Simulation summary

Task: estimate the PBE+D3(BJ) result for the point defect Bi_{Cd} in β-H₂CdO₂ (1/9 substitution).
Answer: unit-cell parameter a 3.607 Å, length of lattice vector c 4.597 Å, avg. dopant–NN distance (6 neighbors) 2.392 Å and volume change per atom 3.409 %

Task: estimate the r²SCAN+rVV10 result for monoclinic HfSSe in C2/m, monoclinic.
Answer: conduction-band effective mass 0.59 m_0

Q: What does PW91 give for auricupride (AuCu₃)?
A: The DOS within ~0.2 eV of E_F is 0.278 states/eV per atom.

Q: What does r2SCAN meta-GGA give for a (112̄0) slab of hexagonal HfMoN₂ in P6̄m2, hexagonal (d_slab = 5.4 Å)?
A: The DOS within ~0.2 eV of E_F is 0.234 states/eV per atom.